Computed values

NbSiC2 in R3m, No. 160, (11-20) surface, 6.4 Å film by AM05 (remark: doubtful: the gap is so narrow that the bands may be crossed or inverted) → theoretical band gap 0.02 eV
1T-Sc2CCl2, 2D sheet, 3 layers by HSEsol → theoretical band gap 1.61 eV
γ-LiAlO2, (001) surface, 9.4 Å film by HSE06@PBE → theoretical band gap 5.52 eV
In2GaAsSb2 in Cm, No. 8 by PBE+D3(BJ) → theoretical band gap 0.00 eV
L10 TiGa in P4/mmm, (110) surface, 21.6 Å film by GGA-PBEsol → theoretical band gap 0.00 eV
Ni2GeSi in P21/m, (010) surface, 6.8 Å film by PW91 → theoretical band gap 0.00 eV
LiMg2 in P63/mmc, No. 194, (0001) surface, 7.6 Å film by GGA-PBE → theoretical band gap 0.00 eV
MgCdSTe in P3m1, No. 156 by HSE06@PBE → theoretical band gap 1.40 eV